Formula; Symmetry; Functional; Result
Pd₈MgCa₃; R3m; DFT-r2SCAN; "plasma frequency ωp 3.78 eV; RMS Fermi velocity 4.13 ×10⁵ m/s; interconnect figure of merit ρλ 15.1 ×10⁻¹⁶ Ω m²; plasma frequency along the direction where it is lowest 3.74 eV; ωp,max 3.80 eV; best-axis ρλ 14.9 ×10⁻¹⁶ Ω m²"
InTiHfC; P6₃mc; DFT-r2SCAN; "plasma frequency ωp 3.78 eV; RMS Fermi velocity 5.90 ×10⁵ m/s; interconnect figure of merit ρλ 20.6 ×10⁻¹⁶ Ω m²; plasma frequency along the direction where it is lowest 1.74 eV; ωp,max 4.47 eV; best-axis ρλ 15.1 ×10⁻¹⁶ Ω m²"
In₃IrMg₃; P6₃/mmc; DFT-r2SCAN; "plasma frequency ωp 4.62 eV; RMS Fermi velocity 6.30 ×10⁵ m/s; interconnect figure of merit ρλ 16.4 ×10⁻¹⁶ Ω m²; plasma frequency along the direction where it is lowest 4.09 eV; ωp,max 5.53 eV; best-axis ρλ 12.8 ×10⁻¹⁶ Ω m²"
Mg5InAl; P4/mmm; DFT-r2SCAN; "plasma frequency ωp 6.22 eV; RMS Fermi velocity 10.1 ×10⁵ m/s; interconnect figure of merit ρλ 13.4 ×10⁻¹⁶ Ω m²; plasma frequency along the direction where it is lowest 6.06 eV; ωp,max 6.53 eV; best-axis ρλ 12.0 ×10⁻¹⁶ Ω m²"
Fe3Ni6Al; P21/m; DFT-r2SCAN; "plasma frequency ωp 4.52 eV; RMS Fermi velocity 3.91 ×10⁵ m/s; interconnect figure of merit ρλ 13.3 ×10⁻¹⁶ Ω m²; plasma frequency along the direction where it is lowest 4.24 eV; ωp,max 4.72 eV; best-axis ρλ 9.59 ×10⁻¹⁶ Ω m²"
In₂MgCa₂; P4/mbm; DFT-r2SCAN; "plasma frequency ωp 4.60 eV; RMS Fermi velocity 6.76 ×10⁵ m/s; interconnect figure of merit ρλ 16.8 ×10⁻¹⁶ Ω m²; plasma frequency along the direction where it is lowest 3.93 eV; ωp,max 4.91 eV; best-axis ρλ 16.2 ×10⁻¹⁶ Ω m²"
Zn₆Pd₅Ni; Cmmm; DFT-r2SCAN; "plasma frequency ωp 6.85 eV; RMS Fermi velocity 10.5 ×10⁵ m/s; interconnect figure of merit ρλ 11.5 ×10⁻¹⁶ Ω m²; plasma frequency along the direction where it is lowest 5.79 eV; ωp,max 8.47 eV; best-axis ρλ 7.62 ×10⁻¹⁶ Ω m²"
Al₉Pt₃Sr₂; Cmcm; DFT-r2SCAN; "plasma frequency ωp 3.02 eV; RMS Fermi velocity 6.18 ×10⁵ m/s; interconnect figure of merit ρλ 35.2 ×10⁻¹⁶ Ω m²; plasma frequency along the direction where it is lowest 2.03 eV; ωp,max 3.48 eV; best-axis ρλ 27.0 ×10⁻¹⁶ Ω m²"
Sr8As5P; I-4; r²SCAN+rVV10; "plasma frequency ωp 1.73 eV; RMS Fermi velocity 1.88 ×10⁵ m/s; interconnect figure of merit ρλ 35.3 ×10⁻¹⁶ Ω m²; plasma frequency along the direction where it is lowest 1.72 eV; ωp,max 1.73 eV; best-axis ρλ 35.1 ×10⁻¹⁶ Ω m²"
In₄Au₂La; Pnma; DFT-r2SCAN; "plasma frequency ωp 3.16 eV; RMS Fermi velocity 5.56 ×10⁵ m/s; interconnect figure of merit ρλ 29.3 ×10⁻¹⁶ Ω m²; plasma frequency along the direction where it is lowest 2.52 eV; ωp,max 4.07 eV; best-axis ρλ 17.7 ×10⁻¹⁶ Ω m²"
Rb₃SrB₂O₆; P-3m1; DFT-r2SCAN; "plasma frequency ωp 0.83 eV; RMS Fermi velocity 0.97 ×10⁵ m/s; interconnect figure of merit ρλ 73.1 ×10⁻¹⁶ Ω m²; plasma frequency along the direction where it is lowest 0.16 eV; ωp,max 1.01 eV; best-axis ρλ 49.7 ×10⁻¹⁶ Ω m²"
Co₂YbGe₂; I4/mmm; DFT-r2SCAN; "plasma frequency ωp 3.10 eV; RMS Fermi velocity 3.11 ×10⁵ m/s; interconnect figure of merit ρλ 16.8 ×10⁻¹⁶ Ω m²; plasma frequency along the direction where it is lowest 2.91 eV; ωp,max 3.43 eV; best-axis ρλ 14.2 ×10⁻¹⁶ Ω m²"
Au₂CuGeSe₄; I-4; DFT-r2SCAN; "plasma frequency ωp 2.63 eV; RMS Fermi velocity 3.09 ×10⁵ m/s; interconnect figure of merit ρλ 24.7 ×10⁻¹⁶ Ω m²; plasma frequency along the direction where it is lowest 2.47 eV; ωp,max 2.71 eV; best-axis ρλ 22.4 ×10⁻¹⁶ Ω m²"
V₈TaZr₃; R3m; DFT-r2SCAN; "plasma frequency ωp 2.53 eV; RMS Fermi velocity 1.60 ×10⁵ m/s; interconnect figure of merit ρλ 13.9 ×10⁻¹⁶ Ω m²; plasma frequency along the direction where it is lowest 2.05 eV; ωp,max 2.73 eV; best-axis ρλ 12.4 ×10⁻¹⁶ Ω m²"
BaRh4Ge6; I-42m; DFT-r2SCAN; "plasma frequency ωp 2.63 eV; RMS Fermi velocity 4.36 ×10⁵ m/s; interconnect figure of merit ρλ 35.6 ×10⁻¹⁶ Ω m²; plasma frequency along the direction where it is lowest 1.13 eV; ωp,max 3.12 eV; best-axis ρλ 25.9 ×10⁻¹⁶ Ω m²"
Mo6AlSn; Pm-3; DFT-r2SCAN; "plasma frequency ωp 4.84 eV; RMS Fermi velocity 5.03 ×10⁵ m/s; interconnect figure of merit ρλ 11.2 ×10⁻¹⁶ Ω m²"